First-principles data

crystal & space group & case & theory & result \\
\hline
GdY7O12 & I2_12_12_1, No. 24 & V_Gd⁰ defect, Gd-rich & DFT (r2SCAN) & ΔE_f without atomic relaxation 15.20 eV; variation of the total magnetic moment -8 Bohr magnetons \\
ScVP & P4/nmm, No. 129 & (101) surface, top layer half a layer of Sc, then Sc & DFT (r2SCAN) & WF 3.18 eV \\
BaZn(CO3)F2 & P6_3/m, No. 176 & (0001) surface, top layer F, then Ba, from the bulk band edges & hybrid DFT (HSE06) & ionisation energy 7.07 eV \\
CuScZrS4 & Imma, No. 74 & (101) surface, top layer half a layer of Zr, then Cu & DFT (r2SCAN) & Δz of surface Zr (positive away from the slab center) -0.44 Å \\
Bi2GeO5 & Cmc2_1, No. 36 & N_O defect, Wyckoff position 4a (0, 0.42, 0.77) & r²SCAN with HSE06 band edges & E(+/0) - E_VBM 0.69 eV; E_CBM - E(+/0) 3.07 eV; E(0/−) - E_VBM 1.30 eV; E_CBM - E(0/−) 2.46 eV \\
cesium nickel tribromide & P6_3/mmc, No. 194 & (10-11) surface, top layer 0.5 Br (out of 2 Br), then half a layer of Ni, 1.5 Br (out of 2 Br) and CsBr, from the bulk band edges & hybrid DFT (HSE06) & ionisation energy 7.46 eV \\
low-temperature 4H-strontium manganite & - & (001) surface, top layer O, then Mn, from the bulk band edges & r²SCAN+U & electron affinity 5.70 eV \\
Sc2Si9B36C & Cm, No. 8 & (20-1) surface, top layer Si3B3C, then Si, from the bulk band edges & DFT (r2SCAN) & electron affinity 4.26 eV \\